Simulation summary

Cs2PtCl2Br2 [Pmm2], neutral Br vacancy, 28-atom cell by HSE -> average displacement of first-nearest-neighbor atoms away from the defect site 0.124 Å, maximum host-atom displacement 0.276 Å
CaLa2Mg5 [No. 12], neutral La vacancy defect, 32-atom cell by r²SCAN -> average displacement of first-nearest-neighbor atoms away from the defect site -0.086 Å, maximum host-atom displacement 0.262 Å
Ru5SiTi4 [No. 123], neutral Ti on the Ru site (site 1 of 3), 40-atom cell by r²SCAN -> average displacement of first-nearest-neighbor atoms away from the defect site 0.029 Å, maximum host-atom displacement 0.030 Å
ZrPt6Ag [P4/mmm], neutral Pt-on-Ag antisite, 32-atom cell by r²SCAN -> average displacement of first-nearest-neighbor atoms away from the defect site -0.023 Å, maximum host-atom displacement 0.057 Å
ZnAt2 [I-42d], neutral At-on-Zn antisite, 30-atom cell by HSE -> average displacement of first-nearest-neighbor atoms away from the defect site 0.626 Å, maximum host-atom displacement 0.638 Å
Pd3Rh [No. 221], neutral Rh vacancy defect, 32-atom cell by r²SCAN -> average displacement of first-nearest-neighbor atoms away from the defect site -0.017 Å, maximum host-atom displacement 0.017 Å
HfO8SiTi2 [No. 10], neutral O vacancy defect (next to 2 Hf and 1 Ti), 48-atom cell by r²SCAN -> average displacement of first-nearest-neighbor atoms away from the defect site 0.076 Å, maximum host-atom displacement 0.162 Å
Au4NiZn3 [No. 123], neutral Au vacancy defect (next to 6 Au and 8 Zn), 32-atom cell by r²SCAN -> average displacement of first-nearest-neighbor atoms away from the defect site -0.080 Å, maximum host-atom displacement 0.165 Å
AgAlRuTi [No. 119], neutral Ru on the Ag site, 36-atom cell by r²SCAN -> average displacement of first-nearest-neighbor atoms away from the defect site -0.041 Å, maximum host-atom displacement 0.146 Å
ordered Ta0.5Nb0.5As [No. 44], neutral As vacancy defect (next to 2 Nb and 4 Ta), under -2.4% of biaxial strain in the (001) plane ({001} on the underlying tetragonal axes), 36-atom cell by GGA-PBEsol -> average displacement of first-nearest-neighbor atoms away from the defect site -0.034 Å, maximum host-atom displacement 0.058 Å
Bi2SSb2Te5 [No. 8], neutral Sb vacancy defect (site 2 of 2), 30-atom cell by r2SCAN+D3(BJ) -> average displacement of first-nearest-neighbor atoms away from the defect site -0.009 Å, maximum host-atom displacement 0.188 Å
ordered ScIn0.8Ga0.2 [No. 123], neutral In on the Ga site, 40-atom cell by r²SCAN -> average displacement of first-nearest-neighbor atoms away from the defect site 0.049 Å, maximum host-atom displacement 0.076 Å